rSCAN predicts that TiRh2 (No. 65) (remark: doubtful: it includes the strain energy of another functional's geometry) has a ΔHf of -0.8 eV atom⁻¹.
DFT (LDA) predicts that thortveitite-type Cd2V2O7 (remark: doubtful: it includes the strain energy of another functional's geometry) has a ΔHf of -2.2 eV atom⁻¹.
DFT-PBEsol gives BeGeN2 (I-42d) a ΔHf of -0.8 eV atom⁻¹.
DFT-PBEsol predicts that Rb2HgSiSe4 (No. 121) has a ΔHf of -0.8 eV atom⁻¹.
DFT (r2SCAN) gives Ti4Cu3Hg (No. 139) a ΔHf of 0.0 eV atom⁻¹.
DFT (LDA) gives Ba3Pb3Sr2Ta4O18 (No. 174) (remark: doubtful: it includes the strain energy of another functional's geometry) a ΔHf of -2.9 eV atom⁻¹.
PET-OMAD-S (machine-learned potential) predicts that HfPdGe (No. 62) has a ΔHf of -0.9 eV atom⁻¹.
DFT (LDA) gives AgPdH3 (P63/mmc) a ΔHf of 0.0 eV atom⁻¹.
AM05 predicts that TaV2Ir3Rh3Zn3 (No. 44) (remark: doubtful: it includes the strain energy of another functional's geometry) has a ΔHf of -0.5 eV atom⁻¹.
optPBE-vdW predicts that Zr4PdAg (No. 65) has a ΔHf of -0.3 eV atom⁻¹.
PET-OMat-S (machine-learned potential) gives Ba2H2Br3Cl (No. 6) a ΔHf of -1.8 eV atom⁻¹.
AM05 predicts that RhPt2Al2 (P-3m1) has a ΔHf of -0.8 eV atom⁻¹.
MACE-MPA-0 (machine-learned potential) predicts that Sc2HfC2 (No. 71) has a ΔHf of -0.6 eV atom⁻¹.
DFT-PBEsol gives In4P3Sb (No. 160) a ΔHf of -0.1 eV atom⁻¹.
r2SCAN+SOC gives NaK2Rb2F5 (No. 12) a ΔHf of -2.9 eV atom⁻¹.
optB86b-vdW predicts that LaZrGe (No. 129) has a ΔHf of -0.7 eV atom⁻¹.
DFT (r2SCAN) predicts that TaRhPtZn (No. 119) has a ΔHf of -0.7 eV atom⁻¹.
hybrid DFT (HSE06) gives Pb3MgS3Se (No. 160) a ΔHf of -0.8 eV atom⁻¹.
r2SCAN+SOC predicts that YAu4Sn (No. 191) has a ΔHf of -0.5 eV atom⁻¹.
SevenNet-l3i5 (machine-learned potential) predicts that ScLu3Zr2 (P-62m) has a ΔHf of 0.0 eV atom⁻¹.
DFT (LDA) predicts that NbZrCu2 (No. 99) has a ΔHf of 0.0 eV atom⁻¹.
vdW-DF2 predicts that Ag2HgSnS4 (I-42m) has a ΔHf of -0.3 eV atom⁻¹.
optB88-vdW gives Cd7S2Se2Te3 (No. 12) a ΔHf of -0.5 eV atom⁻¹.
DFT-PBEsol predicts that KRbSrZn2Se4 (Cm) has a ΔHf of -1.2 eV atom⁻¹.
PET-OMAD-S (machine-learned potential) predicts that Pb4Br4ICl3 (No. 8) (remark: doubtful: it includes the strain energy of another functional's geometry) has a ΔHf of -1.0 eV atom⁻¹.
DFT (r2SCAN) predicts that Hf3MoC4 (Pmmm) has a ΔHf of -0.8 eV atom⁻¹.
SCAN predicts that RuMo2Al (No. 40) (remark: doubtful: it includes the strain energy of another functional's geometry) has a ΔHf of -0.3 eV atom⁻¹.
DFT-PBEsol gives Ti2Pt2SnSi (No. 115) a ΔHf of -0.9 eV atom⁻¹.
hybrid DFT (HSE06) predicts that Rb2CdF2I2 (I4/mmm) has a ΔHf of -1.9 eV atom⁻¹.
vdW-DF-cx predicts that RhZnCu4 (F-43m) has a ΔHf of 0.0 eV atom⁻¹.
DFT (r2SCAN) predicts that Be2Zn3STe4 (No. 160) has a ΔHf of -0.5 eV atom⁻¹.
SCAN predicts that BaYNO (P4/mmm) has a ΔHf of -2.0 eV atom⁻¹.